DFT results

* orthorhombic NbCo5 (Cmmm, orthorhombic), at the lattice parameters of NbIr5: MACE-MPA-0 (machine-learned potential) (remark: without LO-TO splitting) ω_max(Γ) 136 cm^-1
* orthorhombic MgZn2S2Te (Imm2, orthorhombic), under uniaxial strain of -2.4% in the [100] direction: PBEsol (remark: without LO-TO splitting) ω_max(Γ) 348 cm^-1
* tetragonal La2Pd2O5 (P4_2/m, tetragonal): PBEsol (remark: without LO-TO splitting) ω_max(Γ) 556 cm^-1
* cubic ZrNi4Ga (F-43m, cubic): PET-OMat-S (machine-learned potential) (remark: without LO-TO splitting) ω_max(Γ) 374 cm^-1
* ilmenite-type ZnSiO3 (R-3, rhombohedral): rigid-ion Morse (force field) (remark: without LO-TO splitting) ω_max(Γ) 922 cm^-1
* trigonal Sc3C2 (P-3m1, trigonal), 10 GPa: HSE06 (remark: without LO-TO splitting) ω_max(Γ) 609 cm^-1
* Mg2STe (R3m): r2SCAN (remark: without LO-TO splitting) ω_max(Γ) 373 cm^-1
* tetragonal MgZr3 (I4/mmm, tetragonal), ε_biax = +1.5% in the (001) plane: HSE06 (remark: without LO-TO splitting) ω_max(Γ) 255 cm^-1
* tetragonal Rh2NiSb (I4/mmm, tetragonal): SevenNet-l3i5 (machine-learned potential) (remark: without LO-TO splitting) ω_max(Γ) 176 cm^-1
* monoclinic NbP2 (C2/m, monoclinic), ε_biax = -0.5% in the (001) plane: r2SCAN (remark: without LO-TO splitting) ω_max(Γ) 443 cm^-1
* cubic Co3Ga (Fm-3m, cubic): r2SCAN (remark: doubtful; without LO-TO splitting) ω_max(Γ) 252 cm^-1
* rhombohedral YInSe2 (R3m, rhombohedral): r2SCAN (remark: without LO-TO splitting) ω_max(Γ) 197 cm^-1
* tetragonal CaLaRu2Sn2 (P4mm, tetragonal): LDA (remark: without LO-TO splitting) ω_max(Γ) 225 cm^-1
* orthorhombic Cu2ZnSiS2Se2 (Fmm2, orthorhombic), 2 GPa: HSE06 (remark: without LO-TO splitting) ω_max(Γ) 488 cm^-1
* trigonal Zn6S3Se2Te (P3m1, trigonal), ε_biax = -0.75% in the (0001) plane: PBEsol (remark: without LO-TO splitting) ω_max(Γ) 330 cm^-1
* monoclinic ordered Rb0.25K0.5Na0.25Br (P2/m, monoclinic), ε_biax = +1.5% in the (001) plane: r²SCAN+D3(BJ)-ATM (remark: without LO-TO splitting) ω_max(Γ) 151 cm^-1
* cubic TiRh2In (Fm-3m, cubic): PBEsol+D3(BJ)-ATM (remark: without LO-TO splitting) ω_max(Γ) 214 cm^-1
* tetragonal NaIn2ClBr2 (I4/mmm, tetragonal): HSE06 (remark: without LO-TO splitting) ω_max(Γ) 220 cm^-1
* WMoSiGe3 (Cm): HSE06 (remark: without LO-TO splitting) ω_max(Γ) 364 cm^-1
* monoclinic Sc6Bi2PS3 (C2/m, monoclinic): PET-OMAD-S (machine-learned potential) (remark: without LO-TO splitting) ω_max(Γ) 321 cm^-1
* tetragonal YHf2Rh3 (P4/mmm, tetragonal): PET-OMAD-S (machine-learned potential) (remark: without LO-TO splitting) ω_max(Γ) 171 cm^-1
* orthorhombic ordered Sc0.5In0.5N (Pmmn, orthorhombic): PET-OMAD-S (machine-learned potential) (remark: without LO-TO splitting) ω_max(Γ) 564 cm^-1
* tetragonal AgLiHgSiS4 (I-4, tetragonal), at the lattice parameters of AgLiHgSiSe4: HSE06 (remark: without LO-TO splitting) ω_max(Γ) 466 cm^-1
* tetragonal RbLiMoO4 (I-4, tetragonal): PBEsol (remark: without LO-TO splitting) ω_max(Γ) 916 cm^-1
* rhombohedral In2Al3N4Sb (R3m, rhombohedral): r2SCAN (remark: without LO-TO splitting) ω_max(Γ) 776 cm^-1
* trigonal ordered Hf0.5Ti0.5SeTe (P-3m1, trigonal), under uniaxial strain of +1.5% in the [11-20] direction: rVV10 (remark: without LO-TO splitting) ω_max(Γ) 248 cm^-1
* orthorhombic CaZr2SO8 (Cmmm, orthorhombic): HSE06 (remark: doubtful: two programs disagree under PBEsol; without LO-TO splitting) ω_max(Γ) 867 cm^-1
* monoclinic SrCa5Te6 (C2/m, monoclinic): MACE-MPA-0 (machine-learned potential) (remark: without LO-TO splitting) ω_max(Γ) 197 cm^-1
* monoclinic Zn2Cd2OTe3 (C2, monoclinic): r2SCAN (remark: without LO-TO splitting) ω_max(Γ) 446 cm^-1
* cubic CuBC4N4 (P-43m, cubic), under uniaxial strain of -4.5% in the [001] direction: HSE06 (remark: without LO-TO splitting) ω_max(Γ) 2371 cm^-1
* orthorhombic Rh3AsP (I2_12_12_1, orthorhombic), +2.4% biaxial (100) strain at constant perpendicular cell length: r2SCAN (remark: without LO-TO splitting) ω_max(Γ) 366 cm^-1
* Hf4TaNbC6 (C2/m): HSE06 (remark: without LO-TO splitting) ω_max(Γ) 723 cm^-1